{"formula": "Li2CdSiSe2Te2", "sg": "C2", "xc": "GGA-PBEsol", "formation energy [eV/atom]": -0.64}
{"formula": "CdIn4Sb4S", "sg": "R3m", "xc": "GGA-PBEsol", "formation energy [eV/atom]": -0.15}
{"formula": "WPtRh", "sg": "P4/nmm", "xc": "PET-OMat-S (machine-learned potential)", "formation energy [eV/atom]": -0.10}
{"formula": "BaPt2Cu4", "sg": "I4/mmm", "xc": "HSE", "formation energy [eV/atom]": -0.24}
{"formula": "Ga2PSb", "sg": "C2/m", "xc": "LDA", "formation energy [eV/atom]": -0.03}
{"formula": "potassium hexafluorostannate", "sg": "P-31m", "xc": "PET-MAD-S 1.6 (machine-learned potential)", "formation energy [eV/atom]": -2.98}
{"formula": "Nb2Mo3Si", "sg": "Cmmm", "xc": "WC", "remark": "doubtful: it includes the strain energy of another functional's geometry", "formation energy [eV/atom]": -0.16}
{"formula": "Si6C3SnGe2", "sg": "Fmm2", "xc": "HSE", "formation energy [eV/atom]": 0.39}
{"formula": "Ag2Cu2TiS4", "sg": "I-42m", "xc": "MS-PBEl", "remark": "doubtful: it includes the strain energy of another functional's geometry", "formation energy [eV/atom]": -0.49}
{"formula": "CaMgIn", "sg": "I4/mmm", "xc": "PET-OMat-S (machine-learned potential)", "formation energy [eV/atom]": -0.30}
{"formula": "CdCo2P2", "sg": "I4/mmm", "xc": "SevenNet-l3i5 (machine-learned potential)", "formation energy [eV/atom]": -0.40}
{"formula": "In4GaN5", "sg": "R3m", "xc": "TM", "formation energy [eV/atom]": -0.04}